First-principles data

Within r2SCAN+rVV10, a free-standing (001) film of 12 cation layers cut from polar orthorhombic (Pca21) ZrO2 (polar axis c, bare, faces named by its polarization as cut) (remark: not checked against measurements; the film left that phase as it relaxed, and what it became depends on the search) is found to have a mean bond length of O bound to 2 cations (at the polarization's negative face) of 1.98 Å, a mean Bader charge of O bound to 2 cations (at the polarization's negative face) of -1.22 e, a mean bond length of O bound to 4 cations (at the polarization's negative face) of 2.23 Å and a mean Bader charge of O bound to 4 cations (at the polarization's negative face) of -1.39 e.
a free-standing (100) slab of polar orthorhombic (Pca21) HfO2 with 6 cation layers (polar axis along c, under -3% biaxial strain, clean surfaces) was studied in r2SCAN+rVV10 (remark: not checked against measurements), where its mean bond length of O bound to 2 cations (at the surface) equals 1.99 Å, its mean Bader charge of O bound to 2 cations (at the surface) equals -1.26 e, its mean bond length of O bound to 3 cations (at the surface) equals 2.04 Å, its mean Bader charge of O bound to 3 cations (at the surface) equals -1.29 e, its mean bond length of O bound to 4 cations (at the surface) equals 2.19 Å and its mean Bader charge of O bound to 4 cations (at the surface) equals -1.33 e.
a free-standing (111) slab of polar orthorhombic (Pca21) Hf0.5Zr0.5O2 with 2 cation layers (polar axis along c, alternating Hf and Zr planes, clean surfaces) was studied in r2SCAN+rVV10 (remark: not checked against measurements), where its mean bond length of O bound to 2 cations (at the polarization's negative face) equals 1.99 Å, its mean Bader charge of O bound to 2 cations (at the polarization's negative face) equals -1.25 e, its mean bond length of O bound to 3 cations (at the polarization's negative face) equals 2.14 Å, its mean Bader charge of O bound to 3 cations (at the polarization's negative face) equals -1.33 e, its mean bond length of O bound to 4 cations (at the polarization's negative face) equals 2.19 Å and its mean Bader charge of O bound to 4 cations (at the polarization's negative face) equals -1.32 e.
a free-standing (101) film of 6 cation layers cut from rutile (P42/mnm) SnO2 (at -2% biaxial strain, bare) was studied in r2SCAN+rVV10 (remark: not checked against measurements), where its mean bond length of O bound to 2 cations (at the surface) equals 1.98 Å, its mean Bader charge of O bound to 2 cations (at the surface) equals -1.20 e, its mean bond length of O bound to 3 cations (at the surface) equals 2.11 Å and its mean Bader charge of O bound to 3 cations (at the surface) equals -1.27 e.
Within r2SCAN+rVV10, a free-standing (110) film of 3 cation layers cut from rutile (P42/mnm) GeO2 (bare) (remark: not checked against measurements) is found to have a mean bond length of O bound to 2 cations (at the surface) of 1.80 Å, a mean Bader charge of O bound to 2 cations (at the surface) of -1.22 e, a mean bond length of O bound to 3 cations (at the surface) of 1.89 Å and a mean Bader charge of O bound to 3 cations (at the surface) of -1.25 e.
Within r2SCAN+rVV10, a free-standing (001) film of 3 cation layers cut from β (C2/m) Ga2O3 (indexed on a 12.2 × 3.0 × 5.8 Å cell, bare) (remark: not checked against measurements; it may have no barrier to the lower form; only metastable) is found to have a mean bond length of O bound to 2 cations (at the face with the lower vacuum level) of 1.83 Å, a mean Bader charge of O bound to 2 cations (at the face with the lower vacuum level) of -1.24 e, a mean bond length of O bound to 3 cations (at the face with the lower vacuum level) of 1.93 Å, a mean Bader charge of O bound to 3 cations (at the face with the lower vacuum level) of -1.23 e, a mean bond length of O bound to 4 cations (at the face with the lower vacuum level) of 2.00 Å and a mean Bader charge of O bound to 4 cations (at the face with the lower vacuum level) of -1.28 e.